Computed values

Li9Ge4 in P63/mmc (+1.12% shear strain between [1-100] and [11-20]) was studied in DFT-PBE, where its electronic DOS in a window of about ±0.4 eV centered on the Fermi energy equals 0.206 states/eV per atom, its strain energy equals 0.151 meV atom⁻¹ and its τ equals 0.291 GPa.
InAlSb2 in P-4m2, No. 115 (+1% biaxial strain parallel to (110)) was studied in MACE-MPA-0 (machine-learned potential), where its strain energy equals 1.109 meV atom⁻¹ and its average in-plane stress (tensile positive) equals 0.538 GPa.
Within DFT-PBE, Mg2SnSiO6 in R3, No. 146 (-1.5% biaxial strain parallel to (0001)) is found to have an average volume per atom of 10.1 Å^3/atom.
CrFeIr4Ge2 in R-3m, No. 166 was studied in PET-OMat-S (machine-learned potential), where its formation energy per atom equals -0.02 eV atom⁻¹.